Computed values

clean W(110) compared with amorphous SiO2 with an OH density of 4.1 nm⁻², initial uptake of tetrakis(dimethylamido)zirconium after the inhibitor bis(dimethylamino)dimethylsilane (100 Pa; a full layer wherever it stays), p_precursor = 10 Pa by transition-state theory on r2SCAN+rVV10 (no better than guessing on published processes) (remark: this method missed its lab check on sticking probabilities; first steps on ideal surfaces, not a film's selectivity; one patch of a glass that a learned potential made; the slab has a lower form; this approach missed its lab check on selectivity; uptake on SiO2 may be too high; uptake on W(110) may be too high) => log10 of the relative uptake rate on W(110) versus SiO2 at 150 °C -11.1, log10 of the relative uptake rate on W(110) versus SiO2 at 250 °C -9.4, log10 of the relative uptake rate on W(110) versus SiO2 at 350 °C -8.2